Simulation summary

r2SCAN+rVV10 gives the initially clean (010) facet of α-phase MoO3 with HF adsorbed to a surface density of 5.4 × 10¹⁴ molecules/cm² (1.29 nm² surface cell) (remark: a rebuilt layer, which a real surface needn't reach; the slab may be too thin) a ΔE_vac vs. the unmodified surface (referenced to the potential deep in the slab) of -0.89 eV.

HSE06//r2SCAN+rVV10 predicts that a reconstructed alpha-cristobalite SiO2(101) slab with NH2, 3.7 HCl per nm² adsorbed (1.63 nm² surface cell) (remark: the surface is metastable, as it has a lower form) has a ΔE_vac vs. the unmodified surface (referenced to the potential deep in the slab) of 1.81 eV.

rev-vdW-DF2//r2SCAN+rVV10 gives SrO-terminated tetragonal SrTiO3(001), initially clean, with 7.4 HCl nm⁻² adsorbed (1.21 nm² surface cell) (remark: a rebuilt layer, which a real surface needn't reach) a ΔE_vac vs. the unmodified surface (referenced to the potential deep in the slab) of 2.77 eV.

rev-vdW-DF2//r2SCAN+rVV10 predicts that AlN(10-10), with one NH2 on each top Al and one H on each top N, after adsorbing 8.6 HCl per nm² (0.93 nm² cell) (remark: a rebuilt layer, which a real surface needn't reach) has a ΔE_vac vs. the unmodified surface (referenced to the potential deep in the slab) of 1.10 eV.

r2SCAN+rVV10 predicts that fluorinated bixbyite Y2O3(111), with 3.1 bridging F per nm², after adsorbing 4.1 HF per nm² (1.94 nm² cell) (remark: a rebuilt layer, which a real surface needn't reach) has a ΔE_vac vs. the unmodified surface (referenced to the potential deep in the slab) of -0.97 eV.

rev-vdW-DF2//r2SCAN+rVV10 gives initially bare GaN(10-10), after replacing 2 N by 3 O at 6.1 places per nm² (0.99 nm² surface cell) a ΔE_vac vs. the unmodified surface (referenced to the potential deep in the slab) of 1.89 eV.

r2SCAN+rVV10 gives HF/β-Si3N4(0001) (reconstructed, initially bare, HF coverage 1.3 nm⁻²) (1.50 nm² surface cell) a ΔE_vac vs. the unmodified surface (referenced to the potential deep in the slab) of -0.39 eV.

HSE06//r2SCAN+rVV10 gives mixed H/Cl-terminated Ge(111), made from the one-H-per-top-Ge-atom surface by replacing 4.8 H per nm² with Cl (1.25 nm² surface cell) (remark: r2SCAN+rVV10 missed its lab check on level shifts) a ΔE_vac vs. the unmodified surface (referenced to the potential deep in the slab) of 1.42 eV.

rev-vdW-DF2//r2SCAN+rVV10 predicts that 4H-SiC(0001) with each top Si singly capped by H, 6.1 H per nm² of which are replaced by Cl (0.98 nm² surface cell) (remark: on the hexagonally stacked one of this polytype's two terraces; r2SCAN+rVV10 missed its lab check on level shifts) has a ΔE_vac vs. the unmodified surface (referenced to the potential deep in the slab) of 0.60 eV.

r2SCAN+rVV10 gives initially bare Si(111)-(2×2) adatom–rest-atom surface after adsorption of 7.8 HBr per nm² (1.53 nm² surface cell) (remark: a rebuilt layer, which a real surface needn't reach; this method missed its lab check on level shifts) a ΔE_vac vs. the unmodified surface (referenced to the potential deep in the slab) of 0.54 eV.

rev-vdW-DF2//r2SCAN+rVV10 gives Br-substituted rutile GeO2(110) (initially bare, 3.7 O/nm² replaced, 2 Br per O) (1.07 nm² surface cell) (remark: a rebuilt layer, which a real surface needn't reach; sensitive to the slab's thickness; this coverage is unstable against its neighbours, or a lower structure was missed) a ΔE_vac vs. the unmodified surface (referenced to the potential deep in the slab) of -0.07 eV.

r2SCAN+rVV10 gives GaAs(110) (initially clean) + 0.7 HBr(ads) per nm² (1.35 nm² surface cell) (remark: this method missed its lab check on level shifts) a ΔE_vac vs. the unmodified surface (referenced to the potential deep in the slab) of 0.24 eV.